Simulation summary

Compound; Symmetry; System; Theory; Remark; Isotropic ²⁹Si hyperfine parameter A_iso [MHz]; b(²⁹Si) (A∥ = a + 2b) [MHz]
diamond cubic Si; Fd-3m; Te on Si's site next to a vacancy of Si, charge -1, spin 1/2, about Cs symmetry, nucleus: Si with 4 Si at 2.36 Å, 4.0 Å from the atom with the most spin, mean of 2 alike; r2SCAN on HSE06 geometries; the isotropic part lacks core polarization; -11.7; -1.88